Simulation summary

amorphous InGaZnO4 (cooled at 270 K/ps), In atom (neighbours O at 2.12, 2.21, 2.22, 2.25 and 2.46 Å; H at 1.79 Å; nearest metal Ga at 3.09 Å; 1.79 Å from the defect) at an O vacancy holding two H (charge 0; as two H on metals; the missing O was bonded to 2 In, 1 Ga and 1 Zn; nearest metals Ga at 1.8 Å, In at 2.2 Å, In at 2.3 Å, Zn at 2.3 Å and In at 3.6 Å) by r²SCAN (remark: not checked against measurements; a learned potential made the glass; with the core hole its sign may differ) => initial-state In 1s core-level binding energy shift relative to the In average in the defect-free film -0.34 eV, In 1s BE shift (initial state only, same atom, defective minus pristine) -0.24 eV